Calculated properties

PtNiSi (space group F-43m)
functional: r2SCAN meta-GGA
density of states within about 0.2 eV of the Fermi energy: 0.587 states/eV per atom
average Fermi velocity: 6.908 10⁵ m/s